DFT results

Calculations on a B atom occupying a Si lattice site adjacent to a F atom occupying an O lattice site in alpha-quartz silicon(IV) oxide (charge -1, spin 1/2, about C1 symmetry, nucleus: O with 2 Si at 1.61 Å, 3.62 Å from the atom with the most spin) with hybrid DFT (HSE06) (remark: this charge is never the stable one) yield a ¹⁷O A-tensor eigenvalue of smallest magnitude of -3.95 MHz, a principal component of A(¹⁷O) with the second-largest magnitude of -3.98 MHz, a ¹⁷O principal hyperfine coupling constant (largest in magnitude) of -5.91 MHz and a core-polarisation term of the isotropic ¹⁷O HFCC of 0.26 MHz.